Mo1 S2 Sn1 Te2 (P-6m2)
functional: DFT (LDA)
remark: doubtful: it includes the strain energy of another functional's geometry
E_form: -0.3 eV per atom

t-hafnia, under biaxial strain of -3% in the (001) plane
functional: DFT-PBEsol
remark: doubtful
low-frequency dielectric constant: 33
expt.: HfO2 (phase not stated): static permittivity 25 (gate dielectric)